Calculated properties

When non-polar orthorhombic (Pbcn) HfO2 with Cr on 12.5% of the cation sites and compensating vacancies on 3.12% of the O sites (stress-free, one quasi-random Hf28Cr4O62 cell) is calculated with r2SCAN+rVV10, the average Bader charge of Cr is 1.87 e, the average Bader charge of Hf is 2.73 e and the average Bader charge of O is -1.35 e.